Simulation summary

AgBiS2 (silver bismuth sulfide) [Pnma, No. 62] was studied in r2SCAN+rVV10, where its bulk modulus equals 44 GPa. BiLiNa2O4 [P2/c, No. 13] was studied in r2SCAN+rVV10, where its shear modulus equals 49 GPa and its Young's modulus equals 121 GPa. Ni18Ge7Si2 [P-6m2, No. 187] was studied in r²SCAN, where its density equals 8.57 g/cm³, its energy above competing phases equals 4 meV/atom, its cohesive energy equals 4.78 eV/atom and its states at Fermi level equals 0.27 per eV per atom. Within HSEsol, Zn4Re2Te5O26 [P-3] is found to have a theoretical band gap of 2.70 eV. B3C17 [R-3, No. 148] was studied in HSE06, where its bulk modulus in HSE06 equals 368 GPa, its shear modulus in HSE06 equals 357 GPa and its Young's modulus in HSE06 equals 810 GPa. Pt6VMg [Fm-3m, No. 225] was studied in r²SCAN, where its density equals 17.36 g/cm³, its energy above competing phases equals 11 meV/atom, its cohesive energy equals 5.66 eV/atom and its states at Fermi level equals 0.86 per eV per atom. Ga2MgSiAs4 [I-42m, No. 121] was studied in r2SCAN+rVV10, where its bulk modulus equals 71 GPa. KIn3C2 [Immm] was studied in r²SCAN, where its volume equals 23.4 Å³/atom. Within r²SCAN, the Pd5Ni2(0001) surface [P-3, No. 147] is found to have a surface energy of 1.28 J/m2. NiMn3Ge4O16 [Immm] was studied in r2SCAN+U, where its volume equals 9.2 Å³/atom. Within r2SCAN+rVV10, SrTiB2O6 [R-3, No. 148] is found to have an energy of formation of -3.09 eV/atom. Tc2WSi [Cm, No. 8] was studied in r²SCAN, where its density equals 11.82 g/cm³, its energy above competing phases equals 306 meV/atom, its cohesive energy equals 6.30 eV/atom and its states at Fermi level equals 0.72 per eV per atom. Al2BiAs [I-42d] was studied in derived from a search for surface states (r2SCAN+rVV10) (remark: may differ on a face or cut of like energy; a narrow gap among heavy atoms, without spin-orbit coupling), where its share of the crystal's semilocal gap that the face keeps equals 69 %. LuSiO2N [C2/c, No. 15] was studied in r²SCAN, where its theoretical band gap equals 4.55 eV. In experiments on MoC (P-6m2), the density is 8.65 g/cm³ (γ, hexagonal). Within r²SCAN, γ-molybdenum monocarbide is found to have a density of 8.67 g/cm³, an energy above competing phases of -59 meV/atom, a cohesive energy of 6.78 eV/atom and a states at Fermi level of 0.19 per eV per atom. PaCsAs2 [R-3m, No. 166] was studied in r2SCAN+rVV10, where its bulk modulus equals 44 GPa.